First-principles data

Crystal	System	Functional	Calculated band gap [eV]
ordered InTe0.5Se0.5	sheet	DFT-PBE	1.16